Calculated properties

Ag₃Al₄Ni₅Ti₄ (space group P-43m)
functional: GGA-PBEsol
calculated electronic band gap: 0.00 eV

GePd₂Si₃Ti₄ (space group Amm2)
functional: PET-OMAD-S (machine-learned potential)
VRH shear modulus G: 86.08 GPa
aggregate Young's modulus Y (VRH): 216.6 GPa
largest normal-mode wavenumber at the simulation cell's Brillouin-zone center: 455.4 cm⁻¹
formation energy referenced to the P4/mbm phases of Ti₂PdSi₂ and Ti₂PdGe₂: 1.760 meV/atom
Poisson's ratio (Voigt–Reuss–Hill average): 0.258
aggregate compressional wave velocity VP: 6.458 km/s

thorium disulfide (ThS₂) (space group Fm-3m), (111) slab, 11.4 Å film
functional: EV93
calculated electronic band gap: 2.82 eV

Au₆CuIn₂(001) (space group P4₂/mnm), 4.0 Å film
functional: GGA-PBEsol
remark: doubtful
electronic density of states near the Fermi level (within about 0.2 eV): 0.528 states/eV per atom

C₆CrMo₃Ta₂ (space group P3m1), neutral C interstitial, 48-atom cell
functional: r2SCAN-L
electronic density of states near the Fermi level (within about 0.4 eV): 0.359 states/eV per atom

Ga₂InSe₂Te (space group Cm)
functional: HSE06+D3(BJ)
remark: doubtful: it includes the strain energy of another functional's geometry
formation energy: -0.52 eV per atom

Ga₂ScY₂ (space group P4/mbm), Lu-on-Y substitution, 1 in 12
functional: GGA-PBEsol
electronic density of states near the Fermi level (within about 0.4 eV): 1.023 states/eV per atom

lithium azide (LiN₃) (space group R-3m), O-on-N substitution (1-fold site), 1 in 24
functional: rSCAN
remark: doubtful: the cell's symmetry or starting geometry may have kept it from a lower structure
calculated maximum gap around the Fermi energy: 3.122 eV
calculated energy separation between the highest filled and lowest empty states: 0.000 eV

CoIr₂Zn(11-20) (space group R3m), 5.4 Å film
functional: GGA-PBEsol
electronic density of states near the Fermi level (within about 0.2 eV): 1.190 states/eV per atom
degree of spin polarisation around EF: -15.66 %
max. atomic spin moment ms: 1.827 μ_B

RuSbZr(110) (space group F-43m), 19.9 Å film
functional: HSE
electronic density of states near the Fermi level (within about 0.2 eV): 0.856 states/eV per atom

SrPt5Sb (space group P-1), neutral Pt-on-Sb antisite, 42-atom cell, from the pure elements
functional: GGA-PBEsol
energy of formation: 2.31 eV

MoN₃Y (space group C2/c)
functional: r²SCAN
mean nearest-neighbour (NN) distance of yttrium for a coordination number of 6: 2.400 angstrom

AlGaLaPd (space group R3m)
functional: GGA-PBEsol
electronic density of states near the Fermi level (within about 0.2 eV): 0.647 states/eV per atom
avg. Fermi velocity vF: 3.872 10⁵ m/s
VRH shear modulus G: 40.84 GPa
aggregate Young's modulus Y (VRH): 105.7 GPa
C11: 170.0 GPa
C12: 71.69 GPa

LaY2ScO6 (space group Cm)
functional: GGA-PBEsol
min. optical phonon freq. at Γ (imag. as negative): 77.76 cm⁻¹

C₂NZr₃, (10-10) thin film, about 8 Å thick ({211} on the underlying cubic axes), with Si for the outermost C
functional: r²SCAN
electronic density of states near the Fermi level (within about 0.2 eV): 0.528 states/eV per atom

Ti8Si (space group I4/mmm), (100) surface, 17.2 Å film
functional: N12
electronic density of states near the Fermi level (within about 0.2 eV): 1.331 states/eV per atom